HSE06 + spin-orbit coupling gives trigonal tungsten molybdenum telluride (WMo2Te6) [No. 156] a undoped Seebeck coefficient (c, 600 K) of -969 μV/K and a undoped Seebeck coefficient (c, 900 K) of -746 μV/K.
r2SCAN + spin-orbit coupling gives tetragonal intermetallic TiNi3Pt4 [No. 139] an orbital moments (spins along c, Ti) of -0.023 μB, an orbital moments (spins along c, Pt) of 0.045 μB, an orbital moments (spins along a, Ti) of -0.012 μB and an orbital moments (spins along a, Pt) of 0.049 μB.